{"formula": "AlGa2SbAs2", "sg": "Cm, no. 8", "xc": "r2SCAN", "heat of formation [eV/atom]": -0.41}
{"formula": "Hg8S7Se", "sg": "P3m1, no. 156", "xc": "Stillinger-Weber (force field)", "remark": "without LO-TO splitting", "maximum zone-center phonon frequency (no LO-TO splitting) [cm-1]": 347}